DFT results

Within PET-OMat-S (machine-learned potential), the neutral point defect Al<sub>i</sub> in Ga<sub>2</sub>Al<sub>3</sub> (R-3m, No. 166) (65-atom cell, Al-rich) (remark: doubtful: a label or description may not fit the structure that was computed) is found to have a defect formation energy of 1.2 eV.
Within DFT (PBEsol), a neutral Si-on-Pd antisite in Hf3Pd4Ge2Si2 (C2/m) (33-atom cell, from the pure elements) is found to have a defect formation energy of 2.1 eV.
Within r²SCAN+D3(BJ)-ATM, the neutral point defect Vac<sub>Br</sub> in Fr<sub>2</sub>PdBr<sub>6</sub> (Fm-3m, No. 225) (36-atom cell, from the pure elements) is found to have a defect formation energy of 1.1 eV.
The neutral point defect Se<sub>Pt</sub> (site 1 of 5) in Pt<sub>5</sub>SSe<sub>8</sub>Te (P3m1, No. 156) (45-atom cell, from the pure elements) was studied in r²SCAN+D3(BJ), where its defect formation energy equals 1.9 eV.